We ran r2SCAN on Ag3GeF7 (Cm) and found that its powder d_eff is 6.26 pm/V, its maximum second-order NLO coefficient d for co-polarized fundamental and SH waves is 15.0 pm/V and its nonlinear optical Miller delta δ_M is 0.908 pm/V.
When AuSiP (R3m) is calculated with r2SCAN, the powder d_eff is 20.9 pm/V, the maximum second-order NLO coefficient d for co-polarized fundamental and SH waves is 47.9 pm/V and the nonlinear optical Miller delta δ_M is 0.015 pm/V.
When MgScO(BO3) (Pmc21) is calculated with r2SCAN, the powder d_eff is 1.22 pm/V, the maximum second-order NLO coefficient d for co-polarized fundamental and SH waves is 1.89 pm/V and the nonlinear optical Miller delta δ_M is 0.101 pm/V.
We ran r2SCAN on dipotassium trisulfide (Cmc21) and found that its powder d_eff is 36.0 pm/V, its maximum second-order NLO coefficient d for co-polarized fundamental and SH waves is 58.3 pm/V and its nonlinear optical Miller delta δ_M is 1.533 pm/V.
When GaTiSbO6 (P42nm) is calculated with r2SCAN, the powder d_eff is 1.14 pm/V, the maximum second-order NLO coefficient d for co-polarized fundamental and SH waves is 2.79 pm/V and the nonlinear optical Miller delta δ_M is 0.019 pm/V.
We ran r2SCAN on ZnInAlTe4 (I-4) and found that its powder d_eff is 55.7 pm/V, its maximum second-order NLO coefficient d for co-polarized fundamental and SH waves is 76.1 pm/V and its nonlinear optical Miller delta δ_M is 0.161 pm/V.
When InAlSeS2 (Cmc21) is calculated with r2SCAN, the powder d_eff is 8.69 pm/V, the maximum second-order NLO coefficient d for co-polarized fundamental and SH waves is 13.0 pm/V and the nonlinear optical Miller delta δ_M is 0.075 pm/V.
When Zn2Al2S5 (P21) is calculated with r2SCAN, the powder d_eff is 4.24 pm/V, the maximum second-order NLO coefficient d for co-polarized fundamental and SH waves is 7.71 pm/V and the nonlinear optical Miller delta δ_M is 0.075 pm/V.